Calculated properties

crystal & symmetry & theory & result \\
\hline
monoclinic Ti2Mn4Al3C3 & C2/c & r2SCAN meta-GGA & mean Bader basin volume (Ti) 9.9 Å³; mean Bader basin volume (Mn) 11.8 Å³; mean Bader basin volume (Al) 15.1 Å³; mean Bader basin volume (C) 10.3 Å³ \\
monoclinic BaAuO2 & C2/m & r2SCAN meta-GGA & hole mass (at 2° from [101]) 0.93 m_e; hole mass (along b) 1.3 m_e; hole mass (at 29° from c) 1.9 m_e \\